Simulation summary

Q: What does DFT-r2SCAN give for monoclinic Al4Si2O8(OH)F3 (#7)?
A: The bandgap (r2SCAN, SOC not included) is 6.71 eV.

Q: What does DFT-r2SCAN give for trigonal V3PtBe8 (#156)?
A: The total magnetic moment per atom is 0.09 Bohr magnetons per atom.